Relaxed structures from a DFT study of interstitial B near the interface of amorphous Al2O3 on amorphous InGaZn4O7

They can include metastable forms and reference structures, such as a clean host or a free molecule. Learned potentials proposed many of the starting structures, and made any amorphous part.

A periodic cell (Al52BGa11In11O155Zn44, charge +1), relaxed in r2SCAN:
274
Lattice="11 0 0 0 11 0 0 0 25.5228" pbc="T T T"
Al 3.651 1.365 0.028
Zn 3.594 4.405 0.048
Zn 0.576 1.341 0.184
O 5.541 3.91 0.171
O 8.582 7.768 0.177
Al 10.712 4.587 0.338
Zn 2.297 6.954 0.328
Zn 10.538 7.908 0.43
Zn 5.103 8.648 0.357
Ga 6.668 0.516 0.514
O 7.032 9.748 0.58
In 7.578 5.828 0.656
O 3.223 8.843 0.783
Zn 8.618 2.333 1.419
O 2.989 5.606 1.442
O 6 7.207 1.419
O 3.963 1.874 1.695
O 10.416 1.558 1.801
O 6.88 1.361 2.134
O 7.741 3.992 2.059
O 10.85 4.476 2.124
O 0.839 7.616 2.099
In 7.715 8.451 2.12
In 5.698 3.196 2.275
Zn 4.46 6.525 2.379
Zn 1.332 5.718 2.553
O 8.666 6.596 2.559
Zn 2.351 8.883 2.593
Zn 10.63 10.888 2.737
Ga 3.027 0.953 3.01
O 9.493 9.344 2.978
O 1.629 10.676 2.985
Zn 0.281 2.79 3.151
O 4.838 4.873 3.322
Zn 10.434 7.647 3.507
O 3.758 7.895 3.627
In 8.861 4.83 3.66
O 6.901 9.544 3.683
Zn 6.263 0.606 3.846
O 2.113 2.413 3.767
O 4.346 10.976 3.831
O 5.473 2.491 4.365
O 1.878 5.471 4.441
Zn 5.219 8.922 4.488
In 3.346 3.848 4.619
Ga 8.6 9.986 4.62
O 10.114 3.366 4.678
O 10.23 0.153 4.763
O 0.883 8.399 4.844
Zn 5.66 5.761 4.851
O 9.857 6.334 5.05
Zn 1.039 10.358 4.984
Zn 2.562 7.294 5.071
O 7.487 5.027 5.3
O 7.612 0.402 5.38
Zn 4.213 0.495 5.706
In 0.281 4.837 5.722
O 6.249 7.368 5.672
Zn 9.341 1.538 5.899
O 8.83 8.643 5.882
Ga 8.037 6.858 5.987
O 2.339 0.187 6.15
O 4.559 4.634 6.062
In 6.364 3.241 6.157
O 4.94 9.717 6.243
O 1.68 3.507 6.581
In 10.708 8.029 6.567
Zn 1.374 1.591 6.942
O 3.186 7.678 6.85
Zn 6.556 10.727 6.886
O 5.335 1.425 7.043
O 8.121 2.477 7.135
Zn 5.242 8.087 7.339
O 0.374 6.182 7.4
Zn 2.76 9.571 7.368
O 10.583 1.394 7.573
O 0.782 9.323 7.706
O 8.468 6.846 7.853
Zn 4.503 5.044 7.953
O 6.082 3.981 8.206
Zn 2.123 6.771 8.163
Ga 1.812 3.765 8.444
O 6.628 9.549 8.415
Zn 9.588 2.855 8.487
Zn 4.14 1.203 8.557
Zn 10.972 10.794 8.621
Zn 6.861 2.286 8.714
O 5.375 6.69 8.732
O 2.427 2.063 8.848
O 2.885 5.104 8.937
Zn 7.032 5.615 8.888
Zn 10.048 5.761 8.895
O 3.718 10.319 8.915
O 0.171 3.935 9.259
O 8.576 4.513 9.302
In 8.114 8.415 9.299
O 9.367 10.081 9.623
O 5.615 1.37 9.943
O 2.417 7.57 9.893
Zn 5.546 10.175 9.982
O 8.431 2.027 10.091
O 10.422 7.045 10.305
O 1.018 10.93 10.298
Zn 4.311 6.925 10.377
Ga 8.368 0.289 10.676
In 2.755 9.585 10.671
In 2.095 1.634 10.941
O 7.45 7.217 10.851
Ga 8.27 3.725 10.976
Ga 1.076 7.113 11.093
O 4.711 8.718 11.081
Zn 0.216 4.266 11.199
Zn 10.655 9.799 11.271
Ga 5.325 2.464 11.398
O 3.606 3.134 11.448
O 7.069 10.218 11.367
O 6.502 3.929 11.461
O 3.448 0.256 11.793
O 9.476 4.815 11.826
Zn 3.372 5.001 11.814
Zn 9.091 6.883 11.916
O 1.24 8.742 11.93
O 0.59 2.561 12.042
O 1.38 5.558 12.111
Zn 6.296 8.275 12.143
O 9.51 0.278 12.151
O 9.585 8.685 12.625
Zn 6.563 5.227 12.95
Ga 10.171 1.762 12.957
B 4.067 6.734 12.986
O 5.611 1.597 13.102
O 8.591 2.728 13.191
O 5.382 6.71 13.185
Zn 8.219 9.956 13.155
Al 4.124 0.456 13.383
Zn 0.244 8.686 13.631
O 8.163 6.149 13.719
O 3.113 7.401 13.661
Zn 9.325 4.619 13.798
Al 1.36 5.507 14.039
O 2.802 4.369 14.144
O 6.925 8.666 14.061
Ga 7.145 2.181 14.246
Zn 1.579 2.598 14.21
Zn 4.38 3.118 14.205
O 0.236 6.887 14.22
O 3.194 1.566 14.286
O 4.421 9.933 14.295
O 0.16 1.24 14.356
O 6.269 3.937 14.422
O 0.061 4.168 14.413
O 7.329 0.079 14.599
O 1.505 9.697 14.728
Al 3.07 8.804 14.811
Al 7.764 7.365 14.973
Al 6.003 9.897 15.186
Al 0.519 10.994 15.493
O 8.011 2.029 15.938
O 9.21 7.886 15.895
O 9.821 10.465 15.91
O 1.464 5.657 15.974
O 4.332 5.703 15.991
Al 10.984 6.907 15.967
Al 8.3 0.33 16.093
Al 5.948 4.845 16.05
O 1.701 3.152 16.247
O 4.641 3.262 16.218
Al 3.039 4.415 16.159
O 6.807 6.496 16.158
Al 0.16 4.192 16.25
O 5.465 0.252 16.537
O 3.24 8.259 16.476
O 10.034 5.597 16.622
O 6.462 8.983 16.645
O 0.999 0.504 17.026
O 7.419 4.296 17.023
O 0.446 8.31 17.01
Al 9.842 9.079 17.014
Al 4.95 1.824 17.19
O 10.127 3.155 17.235
Al 1.707 1.958 17.543
Al 3.634 6.495 17.459
Al 8.107 2.74 17.577
Al 8.604 5.446 17.61
Al 6.481 7.516 17.75
Al 2.04 8.671 17.751
O 7.854 10.951 17.764
O 3.11 4.775 17.938
O 3.38 1.522 17.965
Al 6.17 10.285 17.957
O 6.3 2.401 18.255
O 5.134 6.543 18.423
O 7.827 6.687 18.587
O 2.508 7.238 18.612
O 9.607 9.464 18.71
O 2.33 10.024 18.813
O 1.233 2.932 18.945
O 8.995 1.916 18.961
O 5.976 8.847 19.026
Al 10.35 3.154 19.071
O 9.161 4.578 19.135
O 5.198 0.188 19.313
Al 9.053 0.171 19.253
Al 3.427 0.331 19.263
Al 2.581 4.194 19.498
Al 5.822 3.142 19.759
O 1.182 5.314 20.042
O 4.024 3.137 20.114
O 6.514 4.737 20.1
Al 5.252 5.967 20.092
Al 10.079 8.507 20.094
Al 8.21 5.662 20.192
O 0.801 8.416 20.169
O 10.764 0.276 20.28
Al 2.079 6.984 20.319
Al 1.264 10.143 20.419
O 9.406 6.998 20.492
O 3.622 5.611 20.627
Al 5.087 8.68 20.559
O 7.848 10.873 20.559
O 2.533 0.403 20.791
Al 6.189 0.382 20.866
O 10.601 3.07 20.921
O 3.362 8.363 20.977
O 5.982 2.102 21.177
O 5.911 7.205 21.185
Al 0.618 4.412 21.422
O 5.358 10.022 21.643
Al 10.803 1.472 21.663
O 9.574 9.209 21.657
Al 4.324 2.649 21.857
O 2.229 3.8 22.038
O 8.393 5.586 22.055
O 1.872 6.651 22.131
Al 9.07 7.322 22.212
Al 8.473 10.52 22.237
O 1.016 10.07 22.376
O 9.295 1.171 22.534
Al 3.327 5.359 22.508
Al 2.405 0.33 22.584
Al 3.012 8.095 22.743
O 4.015 1.167 22.774
O 4.754 4.109 22.816
O 1.128 1.636 22.92
O 6.895 0.34 22.994
O 10.819 4.84 22.962
O 7.673 7.971 23.013
Al 6.015 7.249 23.086
O 4.251 6.854 23.155
Al 8.989 4.601 23.348
O 10.475 7.516 23.296
O 7.586 3.402 23.402
Al 10.668 9.331 23.386
Al 5.118 10.586 23.38
O 3.312 9.863 23.493
Al 7.943 1.686 23.557
Al 0.854 6.374 23.655
Al 1.687 3.281 23.764
O 9.016 9.976 23.907
Al 6.072 4.239 24.005
O 2.32 5.116 24.093
O 5.791 8.894 24.091
O 6.562 5.905 24.215
O 1.972 7.886 24.217
Al 7.743 8.918 24.56
O 3.063 2.757 24.746
Al 2.153 9.585 25.009
O 5.082 0.43 25.082
O 0.43 3.171 25.092
O 9.101 4.746 25.13
O 0.333 9.554 25.106
O 8.035 1.498 25.284
O 0.38 6.156 25.427
O 2.206 0.338 25.5

A periodic cell (Al52BGa11In11O155Zn44, charge +3), relaxed in r2SCAN:
274
Lattice="11 0 0 0 11 0 0 0 25.5228" pbc="T T T"
Al 3.639 1.377 0.015
Zn 3.559 4.401 0.06
Zn 0.564 1.355 0.179
O 5.522 3.925 0.188
O 8.566 7.751 0.18
Al 10.685 4.588 0.368
Zn 2.249 6.992 0.407
Zn 5.1 8.658 0.386
Ga 6.654 0.501 0.531
Zn 10.514 7.906 0.459
O 7.009 9.731 0.591
In 7.561 5.818 0.679
O 3.221 8.865 0.799
Zn 8.621 2.328 1.412
O 2.989 5.602 1.447
O 6.011 7.201 1.427
O 3.939 1.9 1.686
O 10.424 1.566 1.807
O 6.873 1.37 2.139
O 7.754 3.984 2.076
O 0.884 7.601 2.104
In 7.735 8.443 2.124
O 10.842 4.47 2.163
In 5.705 3.193 2.267
Zn 4.471 6.511 2.37
Zn 1.35 5.692 2.578
O 8.695 6.601 2.583
Zn 2.385 8.882 2.621
Zn 10.671 10.88 2.702
O 9.536 9.342 2.95
Ga 3.053 0.955 3.011
O 1.661 10.681 2.971
Zn 0.32 2.762 3.162
O 4.882 4.87 3.319
Zn 10.474 7.654 3.503
In 8.937 4.809 3.641
O 3.804 7.892 3.623
O 6.949 9.567 3.67
Zn 6.304 0.59 3.834
O 2.14 2.387 3.836
O 4.383 10.967 3.804
O 5.428 2.483 4.4
O 1.953 5.451 4.442
Zn 5.25 8.954 4.444
In 3.434 3.832 4.622
Ga 8.661 10 4.593
O 10.297 0.162 4.739
O 10.192 3.352 4.723
Zn 5.734 5.775 4.82
O 0.961 8.398 4.83
O 9.947 6.324 5.04
Zn 1.104 10.351 4.962
Zn 2.628 7.272 5.068
O 7.552 5.014 5.275
O 7.662 0.411 5.354
O 6.357 7.395 5.581
Zn 4.289 0.549 5.67
In 0.373 4.837 5.723
Zn 9.382 1.552 5.84
O 8.938 8.658 5.838
Ga 8.141 6.873 5.891
O 2.416 0.187 6.146
In 6.417 3.262 6.146
O 4.629 4.672 6.072
O 4.987 9.752 6.219
O 1.82 3.522 6.602
In 10.807 8.023 6.559
Zn 1.38 1.634 6.711
O 3.286 7.663 6.833
Zn 6.622 10.738 6.877
O 5.394 1.432 7.069
O 8.159 2.444 7.104
Zn 5.347 8.114 7.234
O 0.559 6.182 7.394
Zn 2.871 9.568 7.355
O 10.684 1.39 7.522
O 8.638 6.855 7.735
O 0.894 9.296 7.722
Zn 4.617 5.104 7.944
O 6.181 4.001 8.217
Zn 2.306 6.812 8.217
Zn 9.658 2.82 8.4
Ga 1.945 3.726 8.447
O 6.712 9.552 8.407
Zn 4.176 1.128 8.545
O 5.52 6.732 8.576
Zn 0.107 10.806 8.591
Zn 6.881 2.242 8.664
Zn 7.215 5.635 8.727
Zn 10.165 5.77 8.775
O 2.577 2.097 8.995
O 3.815 10.251 8.975
O 3.033 5.051 9.078
O 0.285 3.904 9.202
O 8.746 4.493 9.177
In 8.289 8.44 9.173
O 9.491 10.102 9.598
O 5.642 1.361 9.93
O 8.526 2.037 10.033
O 2.452 7.54 9.961
Zn 5.624 10.165 10.031
O 10.308 7.112 10.198
O 1.095 10.919 10.312
Zn 5.481 7.276 10.424
O 7.472 7.011 10.481
Ga 8.467 0.309 10.639
In 2.791 9.554 10.714
Ga 8.331 3.762 10.82
Ga 0.964 7.202 10.934
In 2.105 1.646 10.985
Zn 3.413 5.201 11.037
Zn 0.189 4.178 11.082
O 7.15 10.252 11.243
O 4.703 8.818 11.318
Zn 10.676 9.846 11.296
Ga 5.409 2.441 11.368
O 6.62 3.845 11.409
O 3.742 3.282 11.644
O 9.507 4.815 11.803
O 1.395 5.57 11.845
Zn 8.931 6.886 11.795
O 3.373 0.314 11.92
O 4.851 6.109 11.987
O 1.161 8.705 11.982
O 9.582 0.276 12.124
O 0.633 2.589 12.174
O 9.387 8.607 12.64
Zn 6.431 5.3 12.735
Ga 10.104 1.748 12.977
Zn 4.796 7.846 13.021
Zn 7.76 9.651 12.984
O 5.679 1.542 13.064
O 8.575 2.752 13.3
Al 4.123 0.645 13.453
Zn 4.133 3.65 13.624
Al 1.111 5.451 13.6
Zn 0.04 8.64 13.628
Zn 9.185 4.604 13.746
O 7.977 6.111 13.667
O 6.423 8.398 14.066
O 3.3 1.983 14.242
Ga 7.009 2.277 14.197
Zn 1.5 2.435 14.245
O 2.749 5.047 14.167
O 6.053 4.013 14.292
O 0.282 6.83 14.269
O 3.327 7.434 14.337
O 0.061 4.2 14.395
O 4.236 10.097 14.374
O -0.001 1.3 14.482
O 7.227 10.762 14.584
O 1.284 9.712 14.723
Al 7.559 7.301 14.973
B 3.097 6.2 15.062
Al 2.906 9.043 15.053
Al 5.829 9.823 15.242
Al 0.304 10.959 15.546
O 7.753 1.907 15.887
Al 6.023 4.736 15.998
O 4.154 5.638 15.952
Al 0.305 6.907 16.042
O 8.995 7.743 15.951
O 9.67 10.394 15.963
Al 8.092 0.196 16.059
O 2.025 6.313 16.115
O 6.537 6.442 16.108
Al 0.027 3.993 16.191
O 1.702 3.254 16.271
O 4.831 3.291 16.402
Al 3.27 4.088 16.533
O 5.418 0.21 16.579
O 10.388 5.571 16.736
O 3.217 8.693 16.711
O 6.398 8.926 16.673
O 7.627 4.31 16.809
O 0.995 0.538 16.961
O 0.363 8.371 17.043
Al 9.672 8.962 17.021
O 10.005 3.029 17.158
Al 5.037 1.765 17.314
Al 8.112 2.691 17.502
Al 1.661 1.944 17.596
Al 8.765 5.457 17.574
Al 3.394 6.457 17.573
Al 6.37 7.446 17.738
O 7.755 10.934 17.789
Al 1.932 8.808 17.903
O 3.365 1.595 17.97
Al 6.097 10.22 18
O 3.062 4.732 18.114
O 6.379 2.46 18.297
O 5.004 6.483 18.394
O 7.791 6.625 18.478
O 2.373 7.302 18.68
O 9.531 9.458 18.708
O 2.211 10.176 18.925
O 8.958 1.899 18.951
O 1.146 2.925 18.953
O 5.868 8.794 19.046
Al 10.294 3.11 19.119
O 9.189 4.582 19.103
O 5.166 0.245 19.312
Al 8.984 0.157 19.25
Al 3.384 0.429 19.351
Al 2.555 4.188 19.739
Al 5.856 3.143 19.815
O 6.501 4.76 20.087
O 1.11 5.346 20.083
Al 5.202 5.96 20.095
Al 10.024 8.553 20.112
O 4.038 3.086 20.167
Al 8.189 5.66 20.161
O 0.745 8.479 20.201
O 10.706 0.301 20.31
Al 1.971 7.031 20.386
O 9.317 7.043 20.452
Al 1.204 10.216 20.512
Al 5.019 8.662 20.598
O 7.814 10.847 20.575
O 3.588 5.582 20.657
Al 6.175 0.371 20.91
O 2.495 0.487 20.881
O 10.53 3.078 20.95
O 3.302 8.356 21.009
O 6.015 2.099 21.221
O 5.86 7.189 21.189
Al 0.515 4.446 21.453
O 5.298 10.025 21.644
Al 10.756 1.485 21.707
O 9.548 9.214 21.685
Al 4.369 2.616 21.913
O 2.163 3.829 21.969
O 8.407 5.569 22.024
O 1.833 6.665 22.167
Al 9.044 7.321 22.207
Al 8.446 10.514 22.264
O 0.967 10.121 22.429
Al 3.293 5.36 22.532
O 9.25 1.169 22.557
Al 2.374 0.362 22.669
O 4.019 1.157 22.832
O 4.725 4.106 22.833
Al 2.989 8.089 22.789
O 6.859 0.325 22.994
O 1.086 1.677 22.955
O 10.777 4.839 23.01
O 7.645 7.964 23.008
Al 5.991 7.238 23.099
O 4.226 6.841 23.172
O 10.449 7.513 23.298
O 7.547 3.404 23.414
Al 8.939 4.612 23.375
Al 10.633 9.331 23.427
Al 5.091 10.565 23.407
O 3.284 9.85 23.509
Al 7.897 1.686 23.568
Al 0.826 6.377 23.696
Al 1.647 3.304 23.77
O 8.983 9.97 23.933
Al 6.045 4.244 24.027
O 2.278 5.097 24.08
O 5.767 8.88 24.097
O 6.567 5.898 24.208
O 1.949 7.876 24.258
Al 7.717 8.899 24.57
O 3.048 2.768 24.726
Al 2.133 9.583 25.033
O 5.064 0.413 25.108
O 0.422 3.189 25.126
O 0.31 9.546 25.141
O 9.072 4.734 25.158
O 8.007 1.491 25.29
O 2.188 0.353 25.444
O 0.352 6.155 25.458

A periodic cell (Al52BGa11In11O155Zn44, charge +3), relaxed in r2SCAN:
274
Lattice="11 0 0 0 11 0 0 0 25.5228" pbc="T T T"
Al 3.643 1.372 0.035
Zn 3.567 4.389 0.073
Zn 0.565 1.341 0.183
O 5.526 3.913 0.193
O 8.578 7.758 0.189
Al 10.69 4.583 0.368
Zn 2.27 6.974 0.391
Zn 5.109 8.658 0.395
Ga 6.664 0.505 0.529
Zn 10.528 7.913 0.463
O 7.019 9.736 0.597
In 7.574 5.822 0.683
O 3.23 8.857 0.803
Zn 8.631 2.326 1.417
O 6.022 7.202 1.436
O 2.996 5.598 1.456
O 3.948 1.901 1.7
O 10.43 1.562 1.816
O 6.885 1.368 2.139
O 7.764 3.984 2.077
O 0.887 7.601 2.104
In 7.746 8.445 2.128
O 10.849 4.466 2.164
In 5.717 3.19 2.27
Zn 4.481 6.508 2.373
Zn 1.354 5.694 2.577
O 8.704 6.6 2.591
Zn 2.389 8.877 2.619
Zn 10.679 10.879 2.714
Ga 3.059 0.948 3.019
O 9.546 9.34 2.96
O 1.668 10.674 2.983
Zn 0.332 2.76 3.164
O 4.891 4.866 3.32
Zn 10.48 7.649 3.505
In 8.949 4.803 3.642
O 3.808 7.888 3.623
O 6.96 9.569 3.674
Zn 6.316 0.588 3.834
O 2.147 2.382 3.845
O 4.394 10.96 3.802
O 5.444 2.478 4.398
O 1.958 5.441 4.443
Zn 5.258 8.95 4.431
In 3.445 3.827 4.619
Ga 8.671 9.996 4.603
O 10.203 3.347 4.727
O 10.305 0.158 4.751
Zn 5.747 5.761 4.822
O 0.967 8.388 4.834
O 9.957 6.317 5.045
Zn 1.107 10.341 4.972
Zn 2.633 7.262 5.065
O 7.565 5 5.279
O 7.673 0.412 5.357
O 6.372 7.386 5.566
Zn 4.299 0.538 5.668
In 0.384 4.827 5.73
Zn 9.397 1.552 5.848
O 8.944 8.652 5.848
Ga 8.152 6.861 5.888
O 2.425 0.189 6.14
In 6.43 3.246 6.147
O 4.639 4.658 6.074
O 5 9.74 6.211
O 1.829 3.526 6.626
In 10.813 8.005 6.562
Zn 1.399 1.636 6.722
O 3.288 7.652 6.832
Zn 6.632 10.728 6.872
O 5.406 1.423 7.06
O 8.177 2.442 7.115
Zn 5.348 8.097 7.211
Zn 2.87 9.56 7.333
O 0.57 6.169 7.402
O 10.699 1.399 7.531
O 8.657 6.829 7.732
O 0.892 9.303 7.705
Zn 4.623 5.075 7.948
O 6.192 3.981 8.219
Zn 2.319 6.79 8.219
Zn 9.675 2.817 8.424
O 6.731 9.549 8.405
Zn 4.181 1.131 8.53
Ga 1.953 3.73 8.474
O 5.546 6.707 8.535
Zn 0.1 10.803 8.584
Zn 6.907 2.232 8.671
Zn 7.239 5.604 8.716
Zn 10.185 5.749 8.796
O 3.813 10.256 8.934
O 2.591 2.099 9.009
O 3.058 5.043 9.111
O 0.302 3.915 9.242
O 8.759 4.473 9.209
In 8.302 8.419 9.156
O 9.492 10.083 9.602
O 5.653 1.347 9.919
O 2.435 7.535 9.953
Zn 5.641 10.172 10.004
O 8.543 2.016 10.051
O 10.322 7.101 10.21
O 1.089 10.914 10.301
Zn 5.495 7.238 10.372
O 7.483 7.003 10.47
Ga 8.466 0.285 10.645
In 2.779 9.545 10.652
Ga 8.35 3.735 10.858
In 2.113 1.631 10.991
Ga 0.972 7.195 10.961
Zn 0.202 4.192 11.133
Zn 3.438 5.168 11.087
O 4.712 8.815 11.207
Zn 10.686 9.826 11.29
O 7.14 10.253 11.272
Ga 5.406 2.419 11.358
O 6.62 3.817 11.406
O 3.755 3.259 11.685
O 9.505 4.822 11.831
Zn 8.931 6.859 11.793
O 3.401 0.268 11.866
O 1.412 5.583 11.897
O 4.886 6.129 11.986
O 1.174 8.711 11.991
O 9.571 0.227 12.141
O 0.624 2.558 12.143
Zn 6.434 5.256 12.735
O 9.407 8.563 12.66
Zn 4.918 7.948 12.897
Ga 10.123 1.715 12.957
Zn 7.82 9.649 12.997
O 5.657 1.516 13.067
O 8.592 2.732 13.251
Al 4.096 0.583 13.419
Zn 0.049 8.655 13.65
Zn 4.215 3.462 13.725
Al 1.178 5.482 13.667
O 7.954 6.083 13.682
Zn 9.22 4.594 13.792
O 2.907 5.096 14.086
O 6.408 8.427 14.062
O 3.243 1.876 14.204
Ga 7.063 2.186 14.162
O 3.367 7.473 14.177
Zn 1.462 2.442 14.281
O 6.105 3.942 14.307
O 0.124 4.202 14.353
O 0.479 6.917 14.366
O 4.202 10.068 14.394
O 10.993 1.259 14.464
O 7.225 10.791 14.575
B 3.43 6.232 14.73
O 1.296 9.722 14.755
Al 7.468 7.265 14.963
Al 2.878 9 15.052
Al 5.808 9.871 15.235
Al 0.317 10.97 15.57
O 7.855 1.909 15.856
Al 8.129 0.193 16.041
Al 6.047 4.642 16.012
O 3.918 5.917 15.966
O 8.724 7.942 15.961
O 9.694 10.4 15.962
O 6.438 6.38 16.096
Al 0.231 6.78 16.112
O 1.713 3.091 16.214
Al 0.136 4.18 16.232
O 4.627 3.463 16.32
O 1.43 5.509 16.38
O 9.95 5.626 16.427
O 5.396 0.306 16.533
Al 2.968 4.343 16.498
O 2.999 8.384 16.677
O 6.13 8.938 16.688
O 7.544 4.244 16.874
O 0.945 0.482 17.042
Al 9.605 8.973 17.02
O 0.254 8.257 17.074
Al 4.92 1.884 17.192
O 10.09 3.156 17.185
Al 8.118 2.662 17.484
Al 1.65 1.921 17.576
Al 8.653 5.417 17.582
Al 3.471 6.604 17.633
O 7.739 10.903 17.748
Al 6.376 7.507 17.773
O 3.347 1.562 17.963
Al 1.784 8.731 17.973
Al 6.052 10.28 17.995
O 3.195 4.815 18.144
O 6.291 2.456 18.217
O 5.016 6.603 18.474
O 7.756 6.627 18.482
O 2.314 7.25 18.715
O 9.523 9.473 18.711
O 8.975 1.894 18.891
O 1.192 2.965 18.923
O 2.249 10.118 18.9
Al 10.319 3.146 19.076
O 9.178 4.603 19.112
O 5.976 8.852 19.094
Al 8.988 0.159 19.243
O 5.15 0.222 19.34
Al 3.384 0.408 19.331
Al 2.566 4.202 19.684
Al 5.814 3.129 19.765
O 6.481 4.744 20.064
O 1.116 5.328 20.103
Al 5.198 5.954 20.131
O 0.735 8.482 20.146
Al 10.006 8.558 20.109
O 4.014 3.091 20.163
Al 8.172 5.663 20.173
O 10.709 0.298 20.298
Al 1.984 6.998 20.42
O 9.292 7.054 20.453
Al 1.205 10.209 20.495
Al 5.054 8.663 20.602
O 7.823 10.881 20.572
O 3.581 5.587 20.689
Al 6.17 0.37 20.913
O 2.485 0.476 20.854
O 10.549 3.063 20.917
O 3.321 8.346 21.009
O 6.006 2.104 21.185
O 5.874 7.18 21.213
Al 0.533 4.412 21.463
Al 10.765 1.481 21.694
O 9.546 9.221 21.684
O 5.318 10.014 21.666
Al 4.366 2.623 21.9
O 2.168 3.817 22.02
O 8.399 5.57 22.028
O 1.83 6.671 22.187
Al 9.038 7.321 22.211
Al 8.45 10.529 22.26
O 0.978 10.096 22.405
Al 2.381 0.353 22.645
O 9.262 1.178 22.556
Al 3.296 5.352 22.557
O 4.021 1.154 22.808
O 4.732 4.104 22.839
Al 2.995 8.094 22.795
O 6.865 0.341 22.993
O 1.09 1.656 22.954
O 10.773 4.832 23.005
O 7.649 7.96 23.026
Al 5.993 7.239 23.118
O 4.227 6.842 23.191
O 10.448 7.514 23.296
O 7.551 3.405 23.416
Al 8.941 4.612 23.376
Al 10.637 9.332 23.42
Al 5.096 10.57 23.412
O 3.284 9.858 23.515
Al 7.911 1.692 23.571
Al 0.82 6.375 23.702
Al 1.657 3.29 23.783
O 8.987 9.977 23.929
Al 6.049 4.24 24.034
O 2.282 5.101 24.108
O 5.771 8.886 24.109
O 6.568 5.895 24.223
O 1.949 7.883 24.264
Al 7.727 8.905 24.577
O 3.055 2.756 24.736
Al 2.139 9.585 25.043
O 5.072 0.422 25.108
O 0.424 3.178 25.128
O 0.313 9.558 25.134
O 9.077 4.732 25.159
O 8.021 1.492 25.292
O 2.196 0.346 25.487
O 0.35 6.154 25.462
